Computed values

At the r²SCAN level, substitutional W on the B site in c-boron nitride (charge +1, 2 unpaired electrons) shows a displacement of W from the lattice site of 0.00 Å.

At the r²SCAN level, substitutional W on the C site in 4H-carborundum [P6_3mc] (4H polytype, hexagonal (h) C site, neutral, W relaxed off the site, like an interstitial beside a vacancy) shows a displacement of W from the lattice site of 1.07 Å.